{"compound": "3C-SiC", "space_group": "F-43m", "system": "Ga on C's site, charge -1, no free-carrier scattering, 1e20 defects/cm³", "method": "r2SCAN + T-matrix and Boltzmann transport", "remark": "this method missed its lab check on dopants that give free carriers; the defect's scattering is probably a little low; may not be converged in the phonon mesh", "κph at 300 K for a 20 nm phonon-boundary scattering length [W/(m K)]": 28.1, "κph at 300 K for a 100 nm phonon-boundary scattering length [W/(m K)]": 58.5, "κph at 300 K for a 1000 nm phonon-boundary scattering length [W/(m K)]": 95.6}